Computed values

With DFT (PBEsol), we obtain for B at the (10-11)[1-210] symmetric tilt grain boundary in hcp Ru (with 1.52 solute atoms per square nanometre) (remark: the same calculation in r2SCAN missed its lab check) a segregation energy from its most stable site in bulk Ru (negative if bound) (most stable site) of -0.54 eV.